Simulation summary

BEEF-vdW on rev-vdW-DF2 geometries predicts that an ordered monolayer of the carboxylic acid C9H18O2 (R-COOH → RCOO* + H*, R = octyl, H* on a surface anion) on clean monoclinic HfO2(001) (coverage 2.53 molecules nm⁻², 2 per surface cell) (remark: this kind of calculation missed its lab check; such changes were mostly too negative; includes a rearrangement of the surface) has a ΔΦ (vacuum level shift, no band bending) of -1.55 eV.